According to HSE06 on r2SCAN geometries, an H atom (of a hydroxyl; nearest O at 0.979 and 2.01 Å; its O has Ga at 2.04 Å (which has 5 O), Zn at 2.08 Å (4 O)) at interstitial H (charge +1; as a hydroxyl; nearest metals Ga at 2.4 Å, Zn at 2.5 Å, Zn at 2.6 Å, Zn at 2.8 Å and Ga at 2.9 Å) in amorphous oxide of Ga and Zn in the atomic ratio 1:2 (remark: such values missed their lab check, which had only other elements; a learned potential made the glass; includes a lasting rearrangement of the glass) has a ²H quadrupolar coupling constant (C_Q) of 0.256 MHz and an electric field gradient asymmetry parameter of 0.07.
According to TASK, a complex of one oxygen vacancy and 2 fluorine atoms near the interface of amorphous SiO<sub>2</sub> with the β-Ga<sub>2</sub>O<sub>3</sub>(-201) substrate (distance into β-Ga<sub>2</sub>O<sub>3</sub> from interface 1: 1.0 Å) (remark: one site in one model; shallow levels aren't counted) has a favoured charge state q at E<sub>F</sub> = E<sub>VBM</sub> of β-Ga<sub>2</sub>O<sub>3</sub> of 1 e and a stable charge state at E<sub>F</sub> = CBM of β-Ga<sub>2</sub>O<sub>3</sub> of 0.00 e.
According to PBEsol on HSE06 geometries, W on Ga's site in zinc-blende GaAs (F-43m) (charge +1, spin 1, about Td symmetry, nucleus: Ga with 4 As at 2.45 to 2.49 Å, 4.04 Å from the atom with the most spin, mean of 12 alike) has a spin-up minus spin-down electron count in the atom's Voronoi cell of 0.024 electrons.
At the HSE06 on r2SCAN geometries level, the P-4m2 phase of InAlP<sub>2</sub> in which cadmium substitutes for 12.5% of the indium atoms (1.4×10²¹ dopants per cm³) (ordered alloy, neutral dopants in a periodic supercell, undoped r2SCAN lattice parameters, without SOC) (remark: this method missed its lab check) shows a Drude effective mass for an equal density of holes in the rigid bands of the undoped host of 0.667 m0 and an unscreened plasma energy E<sub>p</sub> for an equal density of holes in the frozen band structure of the undoped crystal of 1.68 eV.
According to RPBE on r2SCAN geometries, Ga<sub>Ti</sub> in titanium disilicide (No. 63) (rich limits from the elemental reference phases or the onset of spontaneous vacancy formation, neglecting secondary compound phases) (remark: not checked against measurements) has a Ga impurity formation energy in the Ti-rich limit, referenced to bulk Ga of 4.15 eV and a Ga impurity formation energy in the Si-rich limit, referenced to bulk Ga of 2.77 eV.
According to r2SCAN on HSE06 geometries, Pb<sub>Al</sub> in alpha-aluminum(III) oxide (charge 0, spin 1/2, about C3 symmetry, nucleus: O with 4 Al at 1.81 to 2.01 Å, 4.21 Å from the atom with the most spin, mean of 3 alike) has a spin-up minus spin-down electron count in the atom's Voronoi cell of 0.009 electrons.
At the DFT-r2SCAN level, a Ga atom (bonded to 4 O; 2.49 Å from the defect) at an O vacancy (charge +2; the missing O was bonded to 1 In, 1 Ga and 2 Zn; nearest metals Zn at 2.2 Å, Zn at 2.4 Å, Ga at 2.5 Å, In at 2.6 Å and Ga at 3.5 Å) in amorphous InGaZnO4 (remark: such values missed their lab check; a learned potential made the glass; the sign means little, as η is near 1) shows a quadrupole interaction constant C_Q of the ⁷¹Ga nucleus of -16.8 MHz and an electric field gradient asymmetry parameter of 0.97.
At the rev-vdW-DF2 level, the reaction cyclo[C(CH3)(SiH)CHCHCHCH]* → (MeCp)* + SiH* on Si-terminated HfSi(210) (axes b < c < a) (remark: this method missed its lab check) shows a forward barrier E<sub>a</sub>,fwd, referenced to the adsorbed reactant of 0.55 eV.
At the HISS + transition-state theory with a kT/h prefactor level, a Ge dangling bond (backed by three Ge) near the interface of Al2O3 on Ge(001) (0.6 Å into the Ge from interface 2, the lower (001) face of Ge against Al2O3, total charge 0, reaction: among the atoms of Ge• + HCl, a step that breaks O-Al, Al-Cl, O-H and Al-Cl and forms Ge-Cl, Ge-H and Al-O) (remark: one path at one site in one model; a more direct path may be much lower; not checked against measurements) shows a log10 of the ZPE-corrected forward rate constant in s⁻¹ at 125 °C of -22.2, a log10 of the ZPE-corrected forward rate constant in s⁻¹ at 400 °C of -7.6, a log10 k_−1 (k_−1 in s⁻¹, reverse step, ZPE-corrected) at 125 °C of 4.0 and a log10 k_−1 (k_−1 in s⁻¹, reverse step, ZPE-corrected) at 400 °C of 7.9.
At the rev-vdW-DF2 on r2SCAN+rVV10 geometries level, the reaction Ta-O + H2S → Ta-SH + H-O of one molecule with one Ta-O bond in amorphous Ta2O5 (at one 2.01 Å bond picked for a low transition state, with the attacked Ta bonded to 5 O, and the leaving O to 3 Ta at angles of 100° and 141° to the bond) (remark: not checked against measurements; a learned potential made the glass; the search is unsure in glasses with a metal) shows an insertion energy of the intact molecule from the gas phase to a site beside the bond in the empty glass of 0.03 eV.
According to optB86b-vdW on r2SCAN geometries, Bi<sub>W</sub> in wolfram (No. 229) (remark: not checked against measurements) has a Bi defect formation energy (reference: elemental bulk Bi) of 3.75 eV.
According to DD-PBE0 on HSE06 geometries, the (Sn<sub>Hf</sub>–Sn<sub>Hf</sub>) defect complex in m-hafnium(IV) oxide (charge +1, spin 1/2, about C1 symmetry, nucleus: Sn with 6 O at 2.03 to 2.20 Å, part of the defect, 3.88 Å from the atom with the most spin) has a spin-up minus spin-down electron count in the atom's Voronoi cell of -0.001 electrons.